Calculated properties

Formula & Case & Functional & Remark & Result \\
\hline
parallel bilayer of GaSe-type AlSe on PtSe2 in AbC CaaC stacking & anion positions in capital letters, lowest plane first, strained to remove the lattice mismatch & r²SCAN+rVV10 & not checked against measurements & energy relative to AbC AbbA stacking 68.09 meV per unit cell; vertical distance between the nearest atomic planes of adjacent layers 3.902 Å; potential step ΔV (upper minus lower vacuum) 89.1 mV \\
bilayer of GaSe-type Ga2SeTe (Te-Ga-Ga-Se from the bottom) on SnSe2 in AbC CaaC stacking & anion positions in capital letters, lowest plane first, strained to remove the lattice mismatch & rev-vdW-DF2 & not checked against measurements; rough, as the gap is nearly or fully closed; sensitive to the choice of valence shells & energy relative to AbC AbbA stacking 96.30 meV per unit cell; vertical distance between the nearest atomic planes of adjacent layers 3.954 Å \\